Computed values

α-lithium aluminum oxide (3 GPa) was studied in LDA (VWN), where its me* equals 0.53 mₑ. Within r2SCAN+rVV10, h-boron nitride (No. 194) is found to have a me* of 0.54 mₑ. In experiments on unstrained SiC (phase not stated), the electron mass is 0.6 m_e. 33R-silicon carbide (No. 160) (+3% strain along [11-20], no Poisson relaxation) was studied in DFT (PBEsol) (remark: doubtful: the result may have an error that comes from the set-up or the analysis), where its me* equals 0.45 mₑ. NbVO5 (No. 8) was studied in DFT-LDA, where its me* equals 1.21 mₑ. Within DFT (PBEsol), GaAl2N3 (No. 21) (remark: doubtful) is found to have a me* of 0.31 mₑ. Sn2ZrS6 (No. 164) was studied in PBE+D3(BJ), where its me* equals 0.65 mₑ. vacancy-ordered double perovskite Cs2SnCl6 (Fm-3m) was studied in DFT (PBEsol), where its me* equals 0.55 mₑ. Within DFT (PBE), ZrGeO4 (I41/a) is found to have a me* of 0.79 mₑ. beta-manganese pyrovanadate (+3% uniaxial deformation along [100]) was studied in DFT (PBE), where its me* equals 1.39 mₑ. Within DFT (PBE), YInN2 (I41/amd) is found to have a me* of 0.17 mₑ. Within DFT-LDA, Sn2S3Se (No. 44) (+2.4% strain along [100], no Poisson relaxation) is found to have a me* of 0.40 mₑ. scandium niobate (No. 115) (lattice fixed to that of YNbO4) was studied in DFT (PBEsol) (remark: doubtful), where its me* equals 0.61 mₑ. InGaAl2N4 (No. 6) was studied in SCAN, where its me* equals 0.21 mₑ. Within LDA (VWN), Cs2CdHgCl6 (Fm-3m) (remark: doubtful: the gap is so narrow that the bands may be inverted) is found to have a me* of 0.16 mₑ. beta-Li2SO4 (P21/c) (-2.25% uniaxial strain along [010], other dimensions held) was studied in DFT (PBEsol), where its me* equals 0.64 mₑ. TaNbO5 (No. 6) (-1% uniaxial deformation along [001]) was studied in DFT-LDA (remark: doubtful), where its me* equals 0.60 mₑ.